Simulation summary

4H-silicon carbide [P6$_3$mc], (F$_{\mathrm{C}}$ + v$_{\mathrm{Si}}$) complex, 4H polytype, charge 0, spin 1/2, on the hexagonal site of C and the quasi-cubic site of Si, about C1 symmetry, nucleus: C with 3 Si at 1.83 Å, with the most spin; hybrid DFT (HSE06); ¹³C hyperfine tensor eigenvalue with the smallest absolute value 59.5 MHz; principal ¹³C hyperfine coupling constant of intermediate magnitude 59.7 MHz; largest-magnitude principal value of the ¹³C hyperfine tensor 223 MHz; core polarisation term of the ¹³C isotropic HFCC -62.1 MHz